DFT results

Task: estimate the DFT-PBEsol result for Ca2OTe (I-42d) (remark: without LO-TO splitting).
Answer: highest optical phonon frequency at Γ 427 1/cm